{"formula": "(110)-oriented cubic TaCa6O8 surface", "sg": "Fm-3m", "xc": "DFT (r2SCAN)", "surface energy [J/m²]": 0.76}
{"formula": "(100)-oriented orthorhombic AgAsS surface", "sg": "Pnma", "xc": "DFT (r2SCAN)", "surface energy [J/m²]": 0.29}
{"formula": "(112)-oriented orthorhombic Au5Li6Na surface", "sg": "Immm", "xc": "DFT (r2SCAN)", "surface energy [J/m²]": 0.59}
{"formula": "(331)-oriented cubic ReNbTa2 surface", "sg": "Fm-3m", "xc": "DFT (r2SCAN)", "surface energy [J/m²]": 3.04}
{"formula": "(011)-oriented triclinic V7NbLa8O32 surface", "sg": "P1", "xc": "DFT (r2SCAN)", "surface energy [J/m²]": 0.60}
{"formula": "(100)-oriented tetragonal GaAu3Pd4 surface", "sg": "I4/mmm", "xc": "DFT (r2SCAN)", "surface energy [J/m²]": 1.31}
{"formula": "(102)-oriented tetragonal Ni2PrP2 surface", "sg": "I4/mmm", "case": "no spin", "xc": "DFT (r2SCAN)", "surface energy [J/m²]": 1.07}
{"formula": "(10-14)-oriented rhombohedral GaCu2Sr surface", "sg": "R-3m", "xc": "r2SCAN+rVV10", "surface energy [J/m²]": 1.07}
{"formula": "(10-10)-oriented hexagonal Al3NiTi2 surface", "sg": "P6_3/mmc", "xc": "DFT (r2SCAN)", "surface energy [J/m²]": 1.81}
{"formula": "(100)-oriented tetragonal Hf3MgN4 surface", "sg": "I4/mmm", "xc": "DFT (r2SCAN)", "surface energy [J/m²]": 1.65}
{"formula": "Ta2VO6", "sg": "P42/mnm", "case": "(110) surface", "xc": "r2SCAN+U", "surface energy [J/m²]": 1.16}
{"formula": "(110)-oriented monoclinic TiLa15Ba8O32 surface", "sg": "C2/m", "xc": "DFT (r2SCAN)", "remark": "may be polar", "surface energy [J/m²]": 0.69}
{"formula": "Mg2OsCu3", "sg": "R-3m", "case": "(11-20) surface", "xc": "DFT (r2SCAN)", "surface energy [J/m²]": 1.68}
{"formula": "(10-11)-oriented hexagonal Mo4N3 surface", "sg": "P6_3/mmc", "xc": "DFT (r2SCAN)", "surface energy [J/m²]": 2.48}
{"formula": "(20-1)-oriented monoclinic Ta2Te3 surface", "sg": "C2/m", "xc": "r2SCAN+D4", "surface energy [J/m²]": 0.14}
{"formula": "(01-15)-oriented rhombohedral Al15Ca2Ba2 surface", "sg": "R-3m", "xc": "DFT (PBEsol)", "surface energy [J/m²]": 0.74}
{"formula": "(30-1)-oriented monoclinic SbAs2Se6 surface", "sg": "C2/c", "xc": "DFT (r2SCAN)", "surface energy [J/m²]": 0.14}
{"formula": "(11-26)-oriented rhombohedral Pb3Te4 surface", "sg": "R-3m", "xc": "r2SCAN+rVV10", "surface energy [J/m²]": 0.29}
{"formula": "Ba2WO5", "sg": "Pnma", "case": "(001) surface", "xc": "r2SCAN+rVV10", "surface energy [J/m²]": 0.66}
{"formula": "(201)-oriented monoclinic Au2CoO5 surface", "sg": "C2", "xc": "DFT (r2SCAN)", "surface energy [J/m²]": 0.52}
{"formula": "(100)-oriented tetragonal Sn4In7Cd4CoAs16 surface", "sg": "I-4", "xc": "r2SCAN+rVV10", "surface energy [J/m²]": 0.71}
{"formula": "(110)-oriented tetragonal molybdenum dioxide surface", "xc": "r2SCAN+U+rVV10", "surface energy [J/m²]": 1.40}
{"formula": "(10-11)-oriented hexagonal ditantalum nitride surface", "sg": "P-31m", "xc": "r2SCAN+rVV10", "surface energy [J/m²]": 3.28}
{"formula": "(110)-oriented tetragonal Ni4TiSc3 surface", "sg": "P4/mmm", "case": "no spin", "xc": "DFT (r2SCAN)", "surface energy [J/m²]": 1.49}